{"compound": "Sr2CaIn4O9", "space_group": "R32", "method": "r²SCAN", "remark": "doubtful: the cell and its end members may not have kept one structure", "ΔH_mix relative to Sr3In4O9 (R32) and Ca3In4O9 (R32) [meV per atom]": 11.50}